First-principles data

HSE06 run on Sr2Sc4S5O3 [Amm2] finished: calculated band gap = 2.18 eV
HSE06 run on BeCd3S4 [I-42m], (100) facet, film thickness 11.2 Å finished: ionization energy = 6.74 eV
SevenNet-0 (machine-learned potential) run on PtSbTe [P213], Bi atom occupying a Pt lattice site, site fraction 1/8 finished: substitution energy = 1.45 eV
PBEsol run on YbRh6P4 [P3], Se atom occupying a P lattice site (9-fold site), site fraction 1/12 finished: substitution energy = 2.28 eV
SG4 run on ScZrIrAg [F-43m] finished: density of states within about 0.2 eV of the Fermi level = 0.813 states/eV per atom, mean Fermi velocity = 3.382 10⁵ m/s
LDA run on Au3VSe4 [P-43m], neutral Au-site vacancy, supercell size: 32 atoms, reference: pure elements (remark: doubtful: it includes the strain energy of another functional's geometry) finished: formation energy = -0.48 eV
r²SCAN run on Ca4RhAu3 [R-3m], (10-10) facet, film thickness 7.2 Å finished: surface energy = 0.82 J/m²
PBEsol run on Al5P4Sb [Cm], neutral P interstitial, 30-atom cell (remark: doubtful: it relaxed to a cell whose proportions differ from the given one's by over 8%) finished: density of states within about 0.4 eV of the Fermi level = 0.141 states/eV per atom
rVV10 run on PtSnMoS6 [P312] finished: formation energy = -0.49 eV per atom
r²SCAN+SOC run on SrPd4Si [Pmma], Y atom occupying a Sr lattice site, site fraction 1/4 finished: density of states within about 0.4 eV of the Fermi level = 0.319 states/eV per atom
r²SCAN run on ordered PbS0.125Te0.875 [P-1], neutral Te-site vacancy (site 4 of 4), periodic cell with 32 atoms finished: calculated widest gap near the Fermi level = 0.536 eV, calculated gap between filled and empty levels = 0.536 eV
MACE-MPA-0 (machine-learned potential) run on Mn5Ir [P-62m] finished: formation energy = -0.14 eV per atom